AlTiRu (I4mm) / SevenNet-l3i5 (machine-learned potential) / formation energy per atom -0.7 eV per atom
AgZn4Y (F-43m) / vdW-DF3-opt1 / formation energy per atom -0.2 eV per atom
CsScS2 (R-3m) / PBEsol / formation energy per atom -1.8 eV per atom
Pd5GeSi4 (P4/mmm) / r2SCAN+rVV10+SOC (remark: doubtful: it includes the strain energy of another functional's geometry) / formation energy per atom -0.2 eV per atom